DFT results

Within GGA-PBEsol, a (101)-oriented La4YAu5 surface (P4/mmm) (14.4-Å-thick slab) is found to have a surface energy σ of 1.11 J m-2.

a (010)-oriented CrPtNi3 surface (C2/m) (7.2-Å-thick slab) was studied in r²SCAN, where its surface energy σ equals 2.59 J m-2.

Within BLYP, a (100)-oriented Ir3Rh surface (I4/mmm) (5.7-Å-thick slab) (remark: doubtful: it includes the strain energy of another functional's geometry) is found to have a surface energy σ of 2.24 J m-2.

Within r²SCAN, a (11-20)-oriented Ba2PdGe surface (R3m) (9.0-Å-thick slab) is found to have a surface energy σ of 0.57 J m-2.

a (11-20)-oriented MgCdHg2Te4 surface (R3m) (6.9-Å-thick slab) was studied in GGA-PBEsol, where its surface energy σ equals 0.26 J m-2.

a (110)-oriented Nb2RhCo surface (P4/mmm) (5.9-Å-thick slab) was studied in GGA-PBEsol, where its surface energy σ equals 2.63 J m-2.

Within BEEF-vdW, a (11-20)-oriented TlAsTe2 surface (R3m) (6.2-Å-thick slab) (remark: doubtful: it includes the strain energy of another functional's geometry) is found to have a surface energy σ of 0.24 J m-2.

The (100) surface of Rb2PdP2 (Cmcm) (6.5 Å film) was studied in r2SCAN+SOC (remark: doubtful: it includes the strain energy of another functional's geometry), where its surface energy σ equals 0.24 J m-2.